uncovered TiN(100) vs. amorphous Si3N4 functionalized with NH2 at 4.3/nm² and NH at 4.3/nm², initial uptake of RuO4 after the inhibitor pyridine (100 Pa; a layer with a one-molecule gap in each cell wherever it stays), precursor gas at 10 Pa by transition-state theory on optB88-vdW//r2SCAN+rVV10 (no better than guessing on published processes) (remark: r2SCAN+rVV10 missed its lab check on sticking probabilities; first steps on ideal surfaces, not a film's selectivity; one patch of a glass that a learned potential made; the limits are for a further step that takes 1 s or no time; the slab has a lower form; this approach missed its lab check on selectivity; uptake on TiN(100) may be too high) => lower limit of log10 of the uptake rate on TiN(100) over that on Si3N4 (350 °C) 6.7, upper limit of log10 of the uptake rate on TiN(100) over that on Si3N4 (350 °C) 8.4